Calculations on gaseous ZnMe(dmae) (name: (2-dimethylaminoethoxo)(methyl)zinc) with G0W0@ωB97X-D3(BJ)//ωB97X-D3(BJ) (remark: not checked against measurements) yield a vertical ionization energy from occupied level 20 (counted from the HOMO, degenerate levels as one) of 23.7 eV, a vertical ionization energy from occupied level 21 (counted from the HOMO, degenerate levels as one) of 23.8 eV, a vertical ionization energy from occupied level 22 (counted from the HOMO, degenerate levels as one) of 28.8 eV and a vertical ionization energy from occupied level 23 (counted from the HOMO, degenerate levels as one) of 29.6 eV. Calculations on C trapped at a vacancy of N in V2N (space group P-31m) (the lowest of the inequivalent N sites, C next to 6 V, including the vacancy's formation, C taken from CH4 with release of H2, removed N referred to the pure element) with r²SCAN+rVV10 on rescaled r²SCAN geometries (remark: not checked against measurements) yield a solution energy without ZPE correction of 2.68 eV and an energy of dissolution (r2SCAN ZPVE included) of 2.14 eV. Calculations on the gas-phase proton-transfer reaction Nb(CH3O)2Cl3 + CH3OH → Nb(CH3O)3Cl2 + HCl with ωB97M-V//ωB97X-D3(BJ) (remark: this method missed its lab check on transition metals' reaction enthalpies) yield a 298 K reaction enthalpy of -11.4 kJ/mol, a Gibbs free energy of the products relative to the reactants at 100 °C and 1 bar of -5.8 kJ/mol, a Gibbs free energy of the products relative to the reactants at 200 °C and 1 bar of -4.0 kJ/mol, a Gibbs free energy of the products relative to the reactants at 300 °C and 1 bar of -2.3 kJ/mol and a Gibbs free energy of the products relative to the reactants at 400 °C and 1 bar of -0.7 kJ/mol. Calculations on Ge–Si bond oxidation by aqueous H2O2/NH3 in the Ge(SiH3)3-SiH3 cluster model of SiGe (3 further explicit waters, etchant at 1 mol/L, its parts already together, an alternative to the lowest path found, multistep oxidation) with PBE0-D3(BJ)/SMD//B3LYP-D4 (remark: this method missed its lab check; ωB97M-V's barriers for Ge and SiGe are far above those from measured etch rates) yield a Δ‡G at 25 °C (greatest increase from the reactants or any preceding local minimum) of 63.7 kJ/mol. With transition-state theory on ωB97M-V//r²SCAN+rVV10 with a CCSD(T) cluster correction, we obtain for the reaction H(g) + CH3* → CH4(g) (abstraction by a radical) at a surface C atom on (111) surface of diamond covered with hydrogen except at the reaction site (a neighbouring C bears H, 0.88 nm² cell) (remark: r2SCAN+rVV10 missed its lab check on barriers) a log10 of the reaction rate per free site in s⁻¹ from the gas at 1 Torr and 700 °C of -1.6, a log10 of the reaction rate per free site in s⁻¹ from the gas at 1 Torr and 900 °C of -0.4 and a log10 of the reaction rate per free site in s⁻¹ from the gas at 1 Torr and 1100 °C of 0.5. Calculations on Pd_Ge in cristobalite-like GeSe2 (space group I-42d, No. 122) with DD-RSH-CAM (remark: less sure for a partly filled d or f shell; a charge may not be stable) yield a (2+/3+) thermodynamic transition level above the valence band edge of 0.12 eV, a (2+/3+) thermodynamic transition level below the conduction band edge of 2.74 eV, a (3-/2-) thermodynamic transition level above the valence band edge of 2.77 eV and a (3-/2-) thermodynamic transition level below the conduction band edge of 0.08 eV. Calculations on a C atom (bonded to 2 H, O and C; one of 3 alike) of intact adsorbed (3-aminopropyl)triethoxysilane on bare Mo(110) (coverage 0.65 per nm²) with r²SCAN+rVV10 yield a shortest C–H bond length of 1.09 angstrom, a C-H bond length (max) of 1.10 angstrom, a d_C-O of 1.47 angstrom, a C–C bond length of 1.50 angstrom and a z − z(top heavy atom of the adsorbate-free surface) of 3.2 angstrom. With r²SCAN with half a core hole, we obtain for an O atom (neighbours Zn at 1.92 Å (which has 4 O), In at 2.08 Å (6 O), In at 2.09 Å (5 O)) in a-InGaZnO4 obtained at a quenching rate of 270 K ps⁻¹ (defect-free, quenched sample 5, rearranged to a lower form, 1 eV broadening, energy scale calibrated to ZnO's measured peak) (remark: not checked against measurements; a learned potential made the glass) an oxygen K-edge photoabsorption cross section at peak 1 of 2 of 0.93 Mb and an O K-edge absorption cross section at the 2nd of 2 peaks of 1.01 Mb. Calculations on the 16 O atoms (those within 4 Å of the defect) at an O vacancy holding two H (charge 0; as two H on metals; the missing O was bonded to 3 Ga; nearest metals Ga at 1.9 Å, Ga at 2.1 Å, Ga at 2.6 Å, Ga at 3.0 Å and Ga at 3.4 Å) in amorphous Ga-Zn-O with Ga:Zn = 5:1 with r²SCAN (remark: not checked against measurements; a learned potential made the glass) yield a mean initial-state chemical shift in O 1s binding energy with respect to the same sites in the defect-free host of 0.01 eV. With ωB97M-V//ωB97X-D3(BJ), we obtain for the gas-phase dissociation NbO(OH)(OiPr)2⁺ → Nb(OH)(OiPr)2⁺ + O (remark: not checked against measurements) a dissociation energy at 0 K of 4.00 eV. With HSE06, we obtain for near-interface O vacancy in SiO2/Si(111) (2.4 Å into the amorphous SiO2 from interface 1, at a site bonded to 2 Si) (remark: one site in one model) an integrated spin density in charge state 0 of 0.00 μ_B and a shortest Si–Si internuclear distance across the vacancy with defect charge q = 0 of 2.42 angstrom. Calculations on Cr_1 on Pd(111) with PBEsol (remark: the same calculation in r2SCAN+rVV10 missed its lab check on metal adatoms) yield an adatom binding energy relative to the free atom (negative = bound) of -3.444 eV. Calculations on the polar Pca2₁ phase of ZrO2 with 3.12 cat.% Si and 3.12 cat.% Sn (stress-free, one quasi-random Zr30SiSnO64 cell, uniform polarization reversal with the polar and spacer layers swapping roles) with PBEsol (remark: not checked against measurements) yield a transition-state energy for polarization switching, relative to the initial polar state of 17.2 meV per formula unit, an energy offset of the reversed-polarization state from the starting state, without dopant migration of 1.8 meV per formula unit and a half the switched polarization along c of 42.3 μC/cm². With transition-state theory on HSE06-D3(BJ) on r²SCAN+rVV10 geometries, we obtain for one Br atom on free-standing monolayer 1H-MoS2 with one S vacancy in the upper face (remark: not checked against measurements; bonds of the sheet break open; the atom probably desorbs more easily than it passes; rough, by a factor of ten or more; no tunnelling) a log10 of the escape rate through the sheet in s⁻¹ from where it lands coming from above, T = 25 °C of -125.6 and a log10 of the escape rate through the sheet in s⁻¹ from where it lands coming from above, T = 400 °C of -48.8. With r²SCAN on r²SCAN+rVV10 geometries, we obtain for an N atom (in C16H40N4Ta; bonded to 2 C and Ta; one of 2 alike) of reacted Ta(NtBu)(NEt2)3 (turned into C16H40N4Ta (with H from the slab, on O)) on hydroxylated monoclinic HfO2(-111), with 2.3 terminal OH and 2.3 bridging OH per nm² (coverage 0.57 per nm²) (remark: other products may be lower) a ground-state Bader charge of N of -1.25 e, a Bader charge on N in the core-hole state, including the charge of the hole of -1.18 e, a Bader electron gain ΔN of the adsorbate in response to core ionization (overestimates the transferred charge) of 0.12 and an initial-state N 1s CLS range over like atoms (max − min) of 0.19 eV. Calculations on the band of the bend of CH bonded to two C and two Ru (mixed with the bend of CH bonded to two C and Ru; the higher in wavenumber of 2 such; one mode per cell) at the reacting site before the step C5H5* → C5H4* + H* (earlier: Cp is adsorbed alone) on clean Ru(0001) surface (1.0 nm² cell) with rev-vdW-DF2 (remark: not checked against measurements) yield an infrared intensity per cell for polarization perpendicular to the surface of 0.3 km/mol. With r²SCAN+rVV10, we obtain for the reaction Zn(SMe2)* + 2 Cl* → Zn vacancy + ZnCl2(SMe2)(g) at a top Zn atom (originally bonded to 4 Cl) on ZnCl2(100) (δ polymorph) (1.82 nm² cell) (remark: not checked against measurements) a desorption energy of the etching product of 2.44 eV. Calculations on the planar-constrained layered hexagonal phase of AlN with 2.08% of the cations replaced by Ca and 2.08% of the anions by O (stress-free, one quasi-random Al47CaN47O cell) with r²SCAN+rVV10 (remark: not checked against measurements) yield a relative energy (wurtzite phase = 0) of 214.2 meV per formula unit. Calculations on an H atom (of a hydroxyl; nearest O at 0.975 and 1.87 Å; its O has Zn at 1.94 Å (which has 4 O), Zn at 2.05 Å (6 O)) at interstitial H (charge -1; as a hydroxyl; nearest metals Zn at 2.2 Å, Zn at 2.5 Å, Ga at 2.7 Å, Ga at 2.8 Å and Ga at 3.0 Å) in amorphous Ga-Zn-O with Ga:Zn = 1:1 with r²SCAN (remark: such values missed their lab check, which had only other elements; a learned potential made the glass; metals trap two of the electrons) yield a C_Q (e²qQ/h) of ²H of 0.268 MHz and an EFG tensor asymmetry of 0.03. Calculations on an O atom (bonded to 2 In and 1 Zn; to 2 In, 1 Ga and 1 Zn without the defect; 2.26 Å from the defect) at an O vacancy (charge +2; the missing O was bonded to 3 In; nearest metals In at 2.3 Å, In at 2.4 Å, In at 2.5 Å, Zn at 3.2 Å and In at 3.4 Å) in amorphous In-Ga-Zn oxide (In:Ga:Zn = 2:1:2) with LAK on r²SCAN geometries (remark: such values missed their lab check; a learned potential made the glass; includes a lasting rearrangement of the glass) yield an oxygen-17 quadrupolar coupling C_Q of 5.22 MHz. Calculations on fluorine trapped by the titanium vacancy in Si3 Ti5 (space group P63/mcm, No. 193) (the lowest of the inequivalent Ti sites, F next to 5 Ti, including the vacancy's formation, F taken from F2 gas, removed Ti referred to the pure element) with RPBE on rescaled r²SCAN geometries (remark: not checked against measurements; a site further from the vacancy may bind it more) yield a solution energy without ZPE correction of -0.72 eV and an energy of dissolution (r2SCAN ZPVE included) of -0.71 eV. Calculations on a primary knock-on molybdenum atom in Mo1 S2 (2H polytype, bonded to 6 S, 150-atom cell at 0 K, at r2SCAN+rVV10's lattice, kicked along [0.69 0.31 -1 -0.51], 31° from pointing at a bonded neighbour, on a line that passes 1.2 Å from the S atom 2.1 Å ahead, one trajectory after a recoil of 22.6 eV) with HSE06 on r²SCAN geometries (remark: not checked against measurements) yield a stored energy E_stored of the displacement damage after structural relaxation of 9.20 eV. With HSE06, we obtain for Ba_Sb in Bi1 Sb1 Te3 (space group P2/m, No. 10) (an ordered alloy) a r_min(Ba–Te), charge state q = -1 of 3.33 angstrom and a Δr(Ba) from the lattice site, q = -1 of 0.11 angstrom. With r²SCAN, we obtain for the Sc_Zr–N_O complex in baddeleyite (ZrO2) (charge +1, at a 3-fold site of O, C1 symmetry, atom: the defect's N, with 1 O, 1 Sc and 1 Zr as neighbours) an on-site force constant along the stiffest axis (all other atoms fixed) of 29.7 eV/Å², a middle eigenvalue of the on-site force-constant matrix with all other atoms held fixed of 14.8 eV/Å² and a lowest eigenvalue of the single-atom Hessian (all other atoms frozen) of 5.06 eV/Å².